safflorite (CoAs2) (Pnnm): theory against experiment

Formation energy. Measurements give -22 kcal/mol, or -0.318 eV/atom (formation enthalpy, marcasite, 298 K). Calculations give -0.287 eV/atom with PET-OMat-S (machine-learned potential), -0.257 eV/atom with DFT-r2SCAN, -0.298 eV/atom with DFT-PBE, -0.364 eV/atom with DFT-PBEsol and -0.335 eV/atom with DFT (LDA).

Density. Measurements give 7.2 g/cm³ (safflorite, orthorhombic, mineral, specific gravity). Calculations give 7.35 g/cm³ with DFT-PBE, 7.53 g/cm³ with DFT-r2SCAN and 7.657 g/cm³ with DFT-PBEsol.